Calculated properties

When Rb<sub>4</sub>IrS<sub>4</sub> (space group C2/m, No. 12) (on the lattice of Cs4IrS4) is calculated with DFT (PBEsol), the magnetic moment is 0.33 μ_B/atom.

When MnNi2Al3 (space group P4/mmm) is calculated with LAK, the magnetic moment is 0.00 μ_B/atom.

We ran r2SCAN meta-GGA on Co4NiCu (space group P-6) and found that its magnetic moment is 1.35 μ_B/atom.

We ran DFT (PBEsol) on VCd<sub>3</sub> (space group Pm-3m, No. 221) (remark: not the ground state; doubtful: the cells may be in different spin or electronic states, so their differences needn't come from the stated change) and found that its magnetic moment is 0.46 μ_B/atom.